DFT results

When the [Mg(C10H12N2O8)(H2O)]²⁻ dianion in the aqueous phase (distorted octahedral, singlet, ligand bound by 2 amine N and 3 carboxyl O; ligand, in any protonation state: ethylenediaminetetraacetate) is calculated with ωB97M-V/SMD//B3LYP-D4 with no outer waters, the q_IAO(Mg) is 1.63 e, the intrinsic atomic orbital charge on the ethylenediaminetetraacetate ligand is -3.57 e, the IAO charge on the water ligand is -0.06 e and the maximum hydrogen IAO charge is 0.418 e.